Simulation summary

Calculations on Ba2CaB2Se4O2 (space group No. 2) with SevenNet-0+D3(BJ) (machine-learned potential) yield a formation energy of -1.79 eV/atom.